DFT results

With rev-vdW-DF2, we obtain for the band of the bend of OH bonded to Si (mixed with the Si-O stretch of OH bonded to Si; motion of the slab's own bonds; one mode per cell) at the reacting site before the step O-H* + SiH2I2 → O-SiH2I* + HI on hydroxylated α-cristobalite SiO2(101) (single silanols, 4.9 OH/nm²) (1.6 nm² cell) (remark: such values missed their lab check in r2SCAN+rVV10) a harmonic wavenumber of 976 cm-1.